DFT results

## Ti2MnIr2PdIn2 (space group P-4m2, no. 115)
r²SCAN results
ΔEf: -0.50 eV atom⁻¹

## Ga3NBi2 (space group P4/mmm)
N12 results
ΔEf: 0.45 eV atom⁻¹

## TiZrCN (space group P4/mmm)
optB88-vdW results
ΔEf: -1.60 eV atom⁻¹

## CaAg2Sn2 intermetallic (space group I4/mmm, no. 139)
r²SCAN results
remark: doubtful: it includes the strain energy of another functional's geometry
ΔEf: -0.30 eV atom⁻¹

## Ca2FeCuO4 (calcium iron copper oxide) (space group Cmmm, no. 65)
r²SCAN results
ΔEf: -2.18 eV atom⁻¹

## KGaTe2 (space group I-42d)
rSCAN results
remark: doubtful: it includes the strain energy of another functional's geometry
ΔEf: -0.80 eV atom⁻¹

## HfZrVN2 (space group Cm)
GGA-PBEsol results
ΔEf: -1.51 eV atom⁻¹

## Pb2MgZnS4 (space group Pmm2)
LDA results
ΔEf: -0.79 eV atom⁻¹

## SrAgAl (space group P-62m)
vdW-DF2 results
ΔEf: -0.37 eV atom⁻¹

## Zr3N2 (zirconium nitride) (space group R-3c, no. 167)
LDA results
remark: doubtful: it includes the strain energy of another functional's geometry
ΔEf: -1.77 eV atom⁻¹

## Cr2NiIr5 (space group I4/mmm)
GGA-PBEsol results
ΔEf: -0.14 eV atom⁻¹

## MoPd intermetallic (space group R-3m, no. 166)
OFR2 results
ΔEf: 0.10 eV atom⁻¹

## PbSn2ZnSe4 (lead tin zinc selenide) (space group P4mm, no. 99)
SOGGA results
ΔEf: -0.38 eV atom⁻¹

## InGa2BP4 (space group P-4m2, no. 115)
GGA-PBEsol results
ΔEf: -0.15 eV atom⁻¹

## Co4Ta2Si3Ge (space group Amm2)
HSE06 results
ΔEf: -0.24 eV atom⁻¹

## Ge2Sn9C5 (space group R3m)
r²SCAN results
ΔEf: 0.83 eV atom⁻¹